* ordered Cd0.5Zn1.5SiO4 (R-3m): HSE06 theoretical direct gap E_g,dir 3.917 eV
* SrBi2HfO6 (R3), at 4 GPa: HSE06 theoretical direct gap E_g,dir 4.199 eV
* c-TiS2, shear strain of +6.75% between the [110] and [001] directions: GFN1-xTB (tight binding) (remark: doubtful: the gap is so narrow that the bands may be crossed or inverted) theoretical direct gap E_g,dir 0.086 eV
* ScNaTe2 (R3m): HSE06 theoretical direct gap E_g,dir 2.109 eV